First-principles data

gaseous GeS⁻, doublet, anion of: germanium monosulfide by ωB97X-D3(BJ) => Hirshfeld charge on the Ge atom -0.39 e, Hirshfeld charge on the S atom -0.61 e, Hirshfeld spin population on the Ge atom 0.81, Hirshfeld spin population on the S atom 0.19
gaseous GeHF2Cl, name: chlorodifluorogermane by ωB97X-D3(BJ) => Hirshfeld charge on the Ge atom 0.57 e, Hirshfeld charge on the H atom -0.01 e, Hirshfeld charge on each F atom -0.22 e, Hirshfeld charge on the Cl atom -0.11 e
gaseous GeHBr3⁻, doublet, anion of: tribromogermane by ωB97X-D3(BJ) => Hirshfeld charge on the Ge atom 0.13 e, Hirshfeld charge on the H atom -0.09 e, least positive Hirshfeld charge on one Br atom -0.38 e, most positive Hirshfeld charge on one Br atom -0.28 e, Hirshfeld spin population on the Ge atom 0.41, Hirshfeld spin population on the H atom 0.04
gaseous GeH3I⁻, doublet, anion of: iodogermane by ωB97X-D3(BJ) => Hirshfeld charge on the Ge atom -0.05 e, least positive Hirshfeld charge on one H atom -0.14 e, most positive Hirshfeld charge on one H atom -0.12 e, Hirshfeld charge on the I atom -0.59 e, Hirshfeld spin population on the Ge atom 0.55, lowest Hirshfeld spin population on one H atom 0.03
gaseous GeMe3(OtBu)⁺, doublet, cation of: (tert-butoxy)trimethylgermane by ωB97X-D3(BJ) => Hirshfeld charge on the Ge atom 0.52 e, Hirshfeld charge on each methyl ligand 0.01 e, Hirshfeld charge on the tert-butoxo ligand 0.44 e, Hirshfeld spin population on the Ge atom 0.02, Hirshfeld spin population on each methyl ligand 0.02, Hirshfeld spin population on the tert-butoxo ligand 0.95
gaseous GeHEt3⁺, doublet, cation of: triethylgermane by ωB97X-D3(BJ) => Hirshfeld charge on the Ge atom 0.50 e, Hirshfeld charge on the lone H on the central Ge -0.02 e, least positive Hirshfeld charge on one ethyl ligand 0.08 e, most positive Hirshfeld charge on one ethyl ligand 0.37 e, Hirshfeld spin population on the Ge atom 0.20, Hirshfeld spin population on the lone H on the central Ge 0.01
gaseous GeCl2Br2⁻, doublet, anion of: dibromodichlorogermane by ωB97X-D3(BJ) => Hirshfeld charge on the Ge atom 0.21 e, Hirshfeld charge on each Cl atom -0.26 e, Hirshfeld charge on each Br atom -0.34 e, Hirshfeld spin population on the Ge atom 0.34, Hirshfeld spin population on each Cl atom 0.07, Hirshfeld spin population on each Br atom 0.27
gaseous GeMeBr, name: bromo(methyl)germanium by ωB97X-D3(BJ) => Hirshfeld charge on the Ge atom 0.30 e, Hirshfeld charge on the methyl ligand -0.11 e, Hirshfeld charge on the Br atom -0.19 e
gaseous GeH2(NH2)2, name: diaminogermane by ωB97X-D3(BJ) => Hirshfeld charge on the Ge atom 0.40 e, Hirshfeld charge on each lone H on the central Ge -0.07 e, Hirshfeld charge on each amido ligand -0.12 e
gaseous GeH2(NH2), name: amidodihydridogermanium by ωB97X-D3(BJ) => Hirshfeld charge on the Ge atom 0.21 e, Hirshfeld charge on each lone H on the central Ge -0.06 e, Hirshfeld charge on the amido ligand -0.09 e, Hirshfeld spin population on the Ge atom 0.69, Hirshfeld spin population on each lone H on the central Ge 0.07, Hirshfeld spin population on the amido ligand 0.17
gaseous GeCl2(NEtMe), name: dichloro(ethylmethylamido)germanium by ωB97X-D3(BJ) => Hirshfeld charge on the Ge atom 0.34 e, Hirshfeld charge on each Cl atom -0.17 e, Hirshfeld charge on the ethylmethylamido ligand 0.00 e, Hirshfeld spin population on the Ge atom 0.50, Hirshfeld spin population on each Cl atom 0.12, Hirshfeld spin population on the ethylmethylamido ligand 0.26
gaseous GeHMe⁻, doublet, anion of: hydrido(methyl)germanium by ωB97X-D3(BJ) => Hirshfeld charge on the Ge atom -0.49 e, Hirshfeld charge on the lone H on the central Ge -0.18 e, Hirshfeld charge on the methyl ligand -0.33 e, Hirshfeld spin population on the Ge atom 0.88, Hirshfeld spin population on the lone H on the central Ge 0.03, Hirshfeld spin population on the methyl ligand 0.09